Simulation summary

With LDA, we obtain for rock-salt YS (No. 225) a density of states within about 0.2 eV of the Fermi energy of 0.421 states/eV per atom and an average electron speed at the Fermi level of 9.377 10⁵ m/s.
Calculations on Zn (No. 69) with PBEsol yield a density of states within about 0.2 eV of the Fermi energy of 0.235 states/eV per atom.
Experimentally, PrO2 (Fm-3m) at ambient pressure has an ordered moment of 0.6 μB (for Pr, low temperature, approximate value). With PBEsol, we obtain for fluorite PrO2 (Fm-3m) (at 4 GPa) a density of states within about 0.2 eV of the Fermi energy of 2.552 states/eV per atom, an average electron speed at the Fermi level of 0.474 10⁵ m/s, a spin polarization near E_F of 100 % and a maximum site-projected spin moment of 1.101 μ_B.
Calculations on Th2PtAu3 (P-6m2) (on the lattice of Th2CoAu3) with r2SCAN yield a density of states within about 0.2 eV of the Fermi energy of 0.705 states/eV per atom.
With LDA+SOC, we obtain for TiAs (P63/mmc) a density of states within about 0.2 eV of the Fermi energy of 0.476 states/eV per atom.
Calculations on Pb2FeCoO6 (Fm-3m) (at 12 GPa) with rSCAN yield a density of states within about 0.2 eV of the Fermi energy of 0.536 states/eV per atom, a spin polarization near E_F of -3.40 % and a maximum site-projected spin moment of 2.972 μ_B.
Calculations on alpha-WSi2 (uniaxially strained by +2% along [001]) with PBEsol yield a density of states within about 0.2 eV of the Fermi energy of 0.104 states/eV per atom, a total energy per atom referenced to zero strain of 8.110 meV atom⁻¹ and an applied uniaxial stress (σ > 0 for tension) of 9.589 GPa.
With LDA, we obtain for NbVS3Te (No. 156) a density of states within about 0.2 eV of the Fermi energy of 0.860 states/eV per atom, a spin polarization near E_F of 0.58 % and a maximum site-projected spin moment of 0.198 μ_B.